ZnAu2F8 [P21/c], interstitial Au
functional: r2SCAN with HSE06 band edges
remark: further charges may be stable
(+1/0) thermodynamic transition level below the conduction band edge: 1.04 eV
(0/-1) thermodynamic transition level below the conduction band edge: 0.63 eV

orthorhombic Ce$_{3}$NiPt$_{2}$Pb$_{2}$Sn [Amm2, No. 38]
functional: r²SCAN
average QTAIM atomic volume of Ce: 20.9 Å³
average QTAIM atomic volume of Ni: 16.3 Å³
average QTAIM atomic volume of Pt: 27.2 Å³
average QTAIM atomic volume of Pb: 26.6 Å³
average QTAIM atomic volume of Sn: 23.6 Å³

orthorhombic CoPSe [Pbca, No. 61]
functional: r2SCAN+SOC
remark: The undoped crystal's own electrons and holes change the coefficient by 10 μV/K or more up to 10¹⁹ per cm³ at 900 K, and the second set's often at heavier doping and lower temperature too. Those values hang on the gap, and on giving electrons and holes the same relaxation time. r2SCAN usually makes a gap too narrow
undoped Seebeck coefficient at 900 K: 22 μV K⁻¹

SnS2 [Fd-3m], holes
functional: HSE06+SOC
thermoelectric power (TEP) at 300 K with doping of 1e+18 per cubic centimetre: 741 μV K⁻¹
thermoelectric power (TEP) at 300 K with doping of 1e+19 per cubic centimetre: 543 μV K⁻¹
thermoelectric power (TEP) at 300 K with doping of 1e+20 per cubic centimetre: 346 μV K⁻¹
thermoelectric power (TEP) at 300 K with doping of 1e+21 per cubic centimetre: 158 μV K⁻¹